Computed values

UTiF6 (space group Immm, No. 71) | r2SCAN+U | electron density of states mass: 3.7 m_e | effective density of conduction states at 300 K: 1.8e+20 per cm³ | distance to the next conduction band of its spin: 0.00 eV | distance to the conduction bottom of the other spin: 0.83 eV | hole mass: 25 m_e | hole density of states mass: 13 m_e
Hf2Co3Ru (space group R-3m, No. 166) | r²SCAN | quadrupole coupling size (Ru): 86.1 MHz | highest NQR line (Ru): 25.8 MHz | field gradient Vzz (Co): -5.45 ×10²¹ V/m² | field gradient's asymmetry (Co): 0.12 | quadrupole coupling size (Co): 55.3 MHz | highest NQR line (Co): 11.8 MHz
C11H11FO2 (space group P21, No. 4) | r2SCAN+rVV10 | mean Bader charge (C): 0.20 e | mean Bader charge (H): 0.06 e | mean Bader charge (O): -1.07 e | mean Bader charge (F): -0.69 e
Ca2RhSnO6 (space group P21/c, No. 14) | r2SCAN shifted to the HSE06 gap | calculated onset above band gap: 0.05 eV | onset of direct absorption at 10 per μm: 1.81 eV | direct absorption at 589 nm: 44 per μm | efficiency of an ideal solar cell 0.5 μm thick by direct absorption: 24.3 %
Ni8PtGe2 (space group Immm) | r²SCAN | plasma frequency: 3.17 eV | rms Fermi velocity: 2.31 ×10⁵ m/s | resistivity times mean free path: 13.1 ×10⁻¹⁶ Ω m² | lowest plasma frequency: 2.63 eV | highest plasma frequency: 3.73 eV | resistivity times mean free path along best axis: 9.35 ×10⁻¹⁶ Ω m²
Tl2TeBr (space group Cmcm, No. 63) | HSE06 | calculated band gap with spin-orbit coupling: 0.00 eV
Am2O2Se (space group P-3m1, No. 164) | r²SCAN | magnetic moment: 2.40 μB/atom
TaPd4Zn5 (space group P4/mmm, No. 123) | r²SCAN | mean Bader charge (Ta): 0.55 e | mean Bader charge (Pd): -0.48 e | mean Bader charge (Zn): 0.27 e
Ti5Ga (space group P-62m, No. 189) | r²SCAN (remark: metallic, and in good metals electrons carry most of the heat) | bulk over shear modulus: 1.82 | longitudinal sound speed: 6.42 km/s | transverse sound speed: 3.61 km/s | mean sound speed: 4.02 km/s | Debye temperature: 468 K | minimum lattice thermal conductivity: 1.2 W/(m K)
NaY2BiO6 (space group R3, No. 146) | r2SCAN shifted to the HSE06 gap | onset of direct absorption at 1 per μm: 3.58 eV | calculated onset above band gap: 0.13 eV | onset of direct absorption at 10 per μm: 3.93 eV | direct absorption at 589 nm: 0.00 per μm | efficiency of an ideal solar cell 0.5 μm thick by direct absorption: 0.9 %
Hf3NiCu2 (space group Cmmm, No. 65) | r²SCAN | formation energy: -0.19 eV/atom
La8RhPt5 (space group I-4, No. 82) | r²SCAN | plasma frequency: 1.98 eV | rms Fermi velocity: 1.90 ×10⁵ m/s | resistivity times mean free path: 27.1 ×10⁻¹⁶ Ω m² | lowest plasma frequency: 1.94 eV | highest plasma frequency: 2.00 eV | resistivity times mean free path along best axis: 26.7 ×10⁻¹⁶ Ω m²